First-principles data

[GFN1-xTB (tight binding)] TiO2(B) (C2/m), -0.75% biaxial strain in the (100) plane (remark: doubtful): conduction-band effective mass = 2.43 m_e [lab value: unstrained TiO2 (anatase, I41/amd): electron mass 1 m_e (smallest effective mass, slightly oxygen-deficient)]
[DFT (LDA)] monoclinic Hf₃ZrS₅Se₃ (Pm), +4.5% uniaxial strain along [100]: conduction-band effective mass = 0.45 m_e
[DFT (r2SCAN)] monoclinic I₂O₅ (P2₁/c), -3% biaxial strain in the (010) plane: conduction-band effective mass = 0.81 m_e
[PBE+D3(BJ)] monoclinic ordered WSe₁.₂₅Te₀.₇₅ (Cm), +1.5% uniaxial strain along [001]: conduction-band effective mass = 0.47 m_e
[DFT (PBE)] monoclinic ordered GeS₀.₅Se₀.₅ (P2₁/m), -0.8% uniaxial strain along [100]: conduction-band effective mass = 0.24 m_e
[DFT (r2SCAN)] monoclinic K₂Sn₂Se₅ (C2/c), at 3 GPa: conduction-band effective mass = 0.44 m_e
[DFT (r2SCAN)] orthorhombic Hf₂Sn₃O₁₀ (Cmmm): conduction-band effective mass = 0.36 m_e
[DFT (PBE)] monoclinic SbP₄TaO₁₀ (Pc), -1.5% biaxial strain in the (010) plane: conduction-band effective mass = 2.01 m_e
[DFT (PBEsol)] monoclinic Cd₃TeO₆ (P2₁/c), -3% biaxial strain in the (010) plane: conduction-band effective mass = 0.18 m_e
[DFT (r2SCAN)] hexagonal Sc₂GaAlO₆ (P-6m2), -2.25% uniaxial strain along [1-100]: conduction-band effective mass = 0.59 m_e
[DFT (r2SCAN)] Cd3Zn5S8 (P3m1): conduction-band effective mass = 0.21 m_e
[DFT (PBE)] K2SeBr6 (Fm-3m), +1% uniaxial strain along [110], other dimensions held (remark: doubtful): conduction-band effective mass = 0.40 m_e